We ran r2SCAN on a phosphorus-for-oxygen substitution in zinc oxide (ZnO) (-1 charge state, C_3v configuration) and found that its interatomic distance d_P–Zn from the defect P, averaged over 4 adjacent Zn atoms is 2.210 Å and its net integrated spin magnetization is 0 μB.